First-principles data

formula	symmetry	system	theory	E_vac − E_CBM [eV]
ordered GaP₀.₄As₀.₆(0 1 0)	Cm, #8	5.9 Å film	PBEsol	4.96